Simulation summary

MoTa2N3(10-10) surface in P-62m, hexagonal, 13.4 Å film / r²SCAN+SOC / work function: 4.70 eV
Bi2ZrHf3As2(11-20) surface in P3m1, trigonal, 9.8 Å film / WC / work function: 3.90 eV
PtLaGe3(100) surface in P2/m, monoclinic, 12.7 Å film / DFT-HSE06 / work function: 4.13 eV
Mo3Cr4 in I4/mmm, (110) surface, 8.4 Å film / DFT-HSE06 / work function: 4.74 eV
PdYMg, (001) film, about 13 Å thick (on the ordered crystal's own axes), with La for the outermost Y / DFT-HSE06 / work function: 2.70 eV
Ag3Zr2(100) surface in P4/nmm, tetragonal, 5.2 Å film / DFT-PBEsol / work function: 3.90 eV
SnY2N(11-20) surface in R-3m, rhombohedral, 3.5 Å film / DFT (LDA) / work function: 2.93 eV
Mn4UP2(001) surface in P4_2/mnm, tetragonal, 3.6 Å film / PBEsol+SOC (remark: doubtful) / work function: 4.49 eV
Co2Mn2SiGe(11-20) surface in P-6m2, hexagonal, 4.0 Å film / vdW-DF2 / work function: 4.87 eV
Cr2WV(110) surface in Fm-3m, cubic, 4.2 Å film / DFT-PBEsol / work function: 4.72 eV
Hf2TiSe6 in P-31m, sheet, 2 layers / DFT (LDA) / work function: 5.55 eV
ZnRhMg, (001) film, about 14 Å thick (on the ordered crystal's own axes), with Cd for the outermost Mg / mBEEF / work function: 4.29 eV
Zr2Sc3N4(10-11) surface in R-3m, rhombohedral, 8.3 Å film / DFT-PBEsol / work function: 3.68 eV
CuAgO2(001) surface in P2_1/c, monoclinic, 9.6 Å film / DFT-PBEsol / work function: 5.44 eV
Ga3Co4Mg(11-20) surface in R-3m, rhombohedral, 6.1 Å film / DFT-PBEsol / work function: 4.63 eV
Pt4Pd5Ge4 in I4/m, (101) surface, 7.4 Å film / HISS / work function: 5.20 eV